Simulation summary

At the r2SCAN+rVV10 level, tris(acetylacetonato)rhodium adsorbed on bare (100) face of TiN (lateral cell area: 1.78 nm²) (remark: not checked against measurements; crowded by its periodic images; the adsorbed molecule has a nearly broken bond) shows a molecular adsorption energy (negative if bound) of -4.48 eV.
According to transition-state theory on optB88-vdW//r2SCAN+rVV10, the reaction Ru(tmm)(CO)3 → Ru(tmm)(CO)2* + CO (Ru(tmm)(CO)3 = tricarbonyl(trimethylenemethane)ruthenium) at a full inhibitor layer of butylphosphonic acid (bound by BuPO3H2 + OH* → PC4H10O3* + H2O; 3.8 per nm²) on disordered RuO2 on Ru(0001) with an OH density of 3.8 nm⁻² (ruthenium native-oxide model) (in-plane cell area 1.57 nm², pressure of the gas 10 Pa) (remark: not checked against measurements; from a constrained structure, not a true saddle; its electronic state is in doubt; one patch of a glass that a learned potential made; with estimated vibrations) has a log10(k/s⁻¹) from the adsorbed state at 250 °C of -27.9.
According to optB88-vdW//r2SCAN+rVV10, the reaction Hf(NMe2)4 → C8H23HfN4* + H* (by C-H scission; Hf(NMe2)4 = tetrakis(dimethylamido)hafnium) at a full inhibitor layer of FC6H4NH2 (bound by FC6H4NH2 → C6H5NF* + ½ H2; 2.7 per nm²) on clean W(110) (lateral cell area: 1.48 nm²) (remark: not checked against measurements; other bonds change too) has a TS energy relative to separated reactants of -1.46 eV and a change in transition-state energy due to the inhibitor (inhibited − uninhibited, most favorable site on each) of 1.47 eV.
At the r2SCAN+rVV10 level, the reaction Mo(CO)6 → MoC6O6* (in which its C bonds to the surface's O) on bare amorphous HfO2 substrate (lateral cell area: 1.19 nm²) (remark: one patch of a glass that a learned potential made) shows a dTS(C–O) of the bond formed in the reaction of 1.97 Å and a lower bound on the imaginary frequency of the transition state of 216 1/cm.
According to transition-state theory on rev-vdW-DF2//r2SCAN+rVV10, the reaction C8H20NSi* + H2O → SiMe2(nBu)(NMe2) + OH* at a full inhibitor layer of butyl(dimethylamino)dimethylsilane (bound by SiMe2(nBu)(NMe2) → SiC8H20N* + ½ H2; 1.3 per nm²) on clean Cu(111) (in-plane cell area 1.48 nm², pressure of the gas 10 Pa) (remark: r2SCAN+rVV10 missed its lab check on layers' densities and losses) has a log10(r_net / s⁻¹) per site at 150 °C, competing reactions neglected of -8.3, a log10(r_net / s⁻¹) per site at 250 °C, competing reactions neglected of -6.5, a log10(r_net / s⁻¹) per site at 350 °C, competing reactions neglected of -5.3 and a log10(r_net / s⁻¹) per site at 450 °C, competing reactions neglected of -4.3.
According to rev-vdW-DF2//r2SCAN+rVV10, the reaction O-H* + InMe3 → O-InMe2* + CH4 (InMe3 = trimethylindium) at a full inhibitor layer of (dimethylamino)trimethylsilane (bound by SiMe3(NMe2) + H* → SiC3H9* + C2H7N; 2.7 per nm²) on amorphous Al2O3 with 7.2 OH/nm² (lateral cell area: 1.11 nm²) (remark: not checked against measurements; from a constrained structure, not a true saddle; one patch of a glass that a learned potential made; the slab has a lower form) has a TS energy relative to separated reactants of 0.63 eV, an activation barrier relative to the adsorbed state of 1.23 eV and a change in transition-state energy due to the inhibitor (inhibited − uninhibited, most favorable site on each) of 1.32 eV.
At the transition-state theory on optB88-vdW//r2SCAN+rVV10 level, the reaction CoCp(CO)2 → Co(C5H5)(CO)* + CO* (CoCp(CO)2 = dicarbonyl(cyclopentadienyl)cobalt) at a full inhibitor layer of aniline (bound by aniline → C6H6N* + ½ H2; 2.0 per nm²), less one molecule per cell, on clean Co(0001) (in-plane cell area 1.47 nm², pressure of the gas 10 Pa) (remark: not checked against measurements; from a constrained structure, not a true saddle; with estimated vibrations) shows an activation energy of the reaction from the adsorbed state, from the local Arrhenius slope at 250 °C of 0.06 eV, a log10(k/s⁻¹) from the adsorbed state at 250 °C of 12.5, a lg(k_rev/s⁻¹), T = 250 °C of 5.8 and a log10 γ (γ = reaction probability per collision) at 250 °C of 0.0.
According to optB88-vdW//r2SCAN+rVV10, the reaction C9H22NO3Si* → C9H20O3Si + NH2* at a full inhibitor layer of (3-aminopropyl)triethoxysilane (bound by APTES → SiC9H22NO3* + H*; 1.7 per nm²) on amorphous Si3N4 with 4.3 NH2 and 4.3 NH per nm² (1.16 nm² cell) (remark: r2SCAN+rVV10 missed its lab check on layers' densities and losses; its edge-sharing tetrahedra may be unusually reactive; one patch of a glass that a learned potential made; the slab has a lower form) has an activation energy of 2.82 eV, a heat of reaction at the DFT energy level (ΔE), to adsorbed products of 0.47 eV, a reaction energy after desorption of the gaseous product of 2.02 eV and a desorption energy E_des of the gas-phase product of 1.55 eV.
According to transition-state theory on optB88-vdW//r2SCAN+rVV10, the reaction [C4H12NSi]* + Ru(cymene)(chd) → [C4H12NSi]Ru(cymene)* + chd (Ru(cymene)(chd) = (1,3-cyclohexadiene)(p-cymene)ruthenium) at a full inhibitor layer of bis(dimethylamino)dimethylsilane (bound by SiMe2(NMe2)2 + H* → SiC4H12N* + C2H7N; 0.7 per nm²) on amorphous SiO2 with a methylated surface, used as a model of SiOCH, having 2.8 Si-CH3 and 1.4 OH per square nanometer (in-plane cell area 1.45 nm², pressure of the gas 10 Pa) (remark: not checked against measurements; from a constrained structure, not a true saddle; one patch of a glass that a learned potential made; the products lie above the transition state; the slab may have a lower form; the top may be a constrained point on the way into the layer; with estimated vibrations) has a log10(r_net / s⁻¹) per site at 150 °C, competing reactions neglected of -21.2, a log10(r_net / s⁻¹) per site at 250 °C, competing reactions neglected of -16.8 and a log10(r_net / s⁻¹) per site at 350 °C, competing reactions neglected of -14.0.
At the transition-state theory on optB88-vdW//r2SCAN+rVV10 level, the reaction C3H7O* + H2O → iPrOH + OH* at a full inhibitor layer of isopropanol (bound by iPrOH → C3H7O* + ½ H2; 3.8 per nm²) on clean Ru(0001) (in-plane cell area 1.57 nm², pressure of the gas 10 Pa) (remark: r2SCAN+rVV10 missed its lab check on layers' densities and losses; a lower path may exist; a structure isn't fully relaxed; includes a rearrangement of the surface) shows an activation energy of the reaction from the adsorbed state, from the local Arrhenius slope at 250 °C of 0.62 eV and a log10(k/s⁻¹) from the adsorbed state at 250 °C of 7.3.
At the r2SCAN+rVV10 level, tricarbonyl(1,3-cyclohexadiene)ruthenium adsorbed on native oxide of tungsten, modeled as amorphous WO3 with 4.1 OH per nm² (lateral cell area: 1.46 nm²) (remark: not checked against measurements; one patch of a glass that a learned potential made) shows a molecular adsorption energy (negative if bound) of -0.80 eV.
At the optB88-vdW//r2SCAN+rVV10 level, the reaction Ru(tmm)(CO)3 → Ru(tmm)(CO)2* + CO* (Ru(tmm)(CO)3 = tricarbonyl(trimethylenemethane)ruthenium) at a full inhibitor layer of butanethiol (bound by BuSH → C4H9S* + ½ H2; 5.0 per nm²) on (2×1)-O/Mo(110) with 1/2 ML of O at 3-fold sites (lateral cell area: 1.82 nm²) (remark: not checked against measurements) shows an energy change of reaction from isolated reactants to adsorbed products of 0.89 eV.